First-principles data

According to r2SCAN+U, the (001) surface of MgFeSi2O6 (C2/c) (ending in O over O, O and Si, from the bulk band edges) has an E_vac − E_VBM of 5.2 eV.
According to DFT (r2SCAN), the α-Si3N4(0001) surface (terminated by 3 N, with 3 Si beneath, from the bulk band edges) has an E_vac − E_VBM of 7.2 eV.
At the r2SCAN+rVV10 level, the cubic MgCd3Te4(110) surface (P-43m) (MgCdTe2-terminated, with Cd2Te2 beneath, from the bulk band edges) shows an E_vac − E_VBM of 5.7 eV.
At the hybrid DFT (HSE06) level, the monoclinic Ge(SeO3)2(011) surface (P21/c) (O-terminated, with Se and O beneath, from the bulk band edges) shows an E_vac − E_VBM of 8.7 eV.
According to hybrid DFT (HSE06), the tetragonal PtGaTaO6(110) surface (P42nm) (terminated by 3 O, with Pt2Ga2Ta2O6 beneath, from the bulk band edges) has an E_vac − E_VBM of 8.4 eV.
At the hybrid DFT (HSE06) level, the monoclinic NaGa(NH2)4(010) surface (P21/c) (terminated by 2 H (out of N6H4), with N (out of NaGaNH2), 2 H, H, NaGaH2 (out of NaGaNH2), H, N6H2 (out of N6H4), H and NaGaNH2 beneath, from the bulk band edges) shows an E_vac − E_VBM of 6.4 eV.
According to DFT (r2SCAN), the (11-1) surface of LaCO (C2/m) (ending in O over C, from the bulk band edges) has an E_vac − E_VBM of 5.7 eV.
According to hybrid DFT (HSE06), the ε-Bi2O3(010) surface (Pccn) (O-terminated, with Bi beneath, from the bulk band edges) has an E_vac − E_VBM of 7.2 eV.
At the r2SCAN+rVV10 level, the monoclinic Rb3SmP2S8(10-2) surface (P21) (Rb-terminated, with 2 S, S (out of PS2), Rb, PS (out of PS2) and P beneath, from the bulk band edges) (remark: 4f levels left out) shows an E_vac − E_VBM of 4.7 eV.
According to hybrid DFT (HSE06), the monoclinic Cu2SiTe3(021) surface (Cc) (Te-terminated, with Cu, Te and Si beneath, from the bulk band edges) has an E_vac − E_VBM of 4.5 eV.
At the r2SCAN+rVV10 level, the r-BS(0001) surface (R-3m) (S-terminated, with B beneath, from the bulk band edges) shows an E_vac − E_VBM of 5.2 eV.
At the hybrid DFT (HSE06) level, the (01-12) surface of Tl6TeO6 (R-3) (ending in TlO over Tl, from the bulk band edges) shows an E_vac − E_VBM of 5.1 eV.
At the hybrid DFT (HSE06) level, the orthorhombic C4H6MnO6(001) surface (P212121) (terminated by H (out of H3O2), with H2O2 (out of H3O2) and MnO beneath, from the bulk band edges) shows an E_vac − E_VBM of 6.2 eV.
At the r2SCAN+U level, the (110) surface of BaSrMnWO6 (F-43m) (ending in 2 O over BaSrMnWO2, from the bulk band edges) shows an E_vac − E_VBM of 5.0 eV.
According to hybrid DFT (HSE06), the monoclinic MgGe(PO4)2(11-2) surface (C2/m) (terminated by 2 O, with PO2 beneath, from the bulk band edges) has an E_vac − E_VBM of 9.1 eV.
According to hybrid DFT (HSE06), the tetragonal MnTi2O4(001) surface (I41/a) (terminated by 2 O, with 2 Ti beneath, from the bulk band edges) has an E_vac − E_VBM of 4.3 eV.
According to hybrid DFT (HSE06), the (10-2) surface of LaSc3(BO3)4 (C2/c) (ending in half a plane of B4O12 over LaSc3, from the bulk band edges) has an E_vac − E_VBM of 8.5 eV.
At the hybrid DFT (HSE06) level, the tetragonal GaO(001) surface (P41212) (Ga-terminated, with O beneath, from the bulk band edges) shows an E_vac − E_VBM of 6.5 eV.
At the hybrid DFT (HSE06) level, the monoclinic Na3VF6(001) surface (Na-terminated, with F beneath, from the bulk band edges) shows an E_vac − E_VBM of 5.5 eV.
According to hybrid DFT (HSE06), the triclinic PtSi3P2(20-3) surface (P1) (SiP-terminated, with PtSi2P beneath, from the bulk band edges) has an E_vac − E_VBM of 5.3 eV.
According to hybrid DFT (HSE06), the monoclinic YWN3(10-1) surface (P21/m) (N-terminated, with Y beneath, from the bulk band edges) has an E_vac − E_VBM of 5.3 eV.
At the DFT (r2SCAN) level, the (110) surface of RbInP2O7 (P21/c) (ending in O over half a plane of Rb2O2 and Rb, from the bulk band edges) shows an E_vac − E_VBM of 7.0 eV.
According to r2SCAN+U, the hexagonal Fe2BP3O12(10-11) surface (P63/m) (terminated by O (out of FePO2), with O, FePO (out of FePO2) and O beneath, from the bulk band edges) has an E_vac − E_VBM of 7.9 eV.
According to hybrid DFT (HSE06), the monoclinic BiInS(40-1) surface (C2/m) (Bi-terminated, with InS beneath, from the bulk band edges) has an E_vac − E_VBM of 5.1 eV.